r²SCAN gives one monolayer of Sn2STe in the SnS structure type, oriented with Sn,S above and Sn,Te below (structure relaxed starting from a polar configuration) (remark: not checked against measurements) a mean effective charge of a metal cation over its polar off-centre shift of 4.4 e.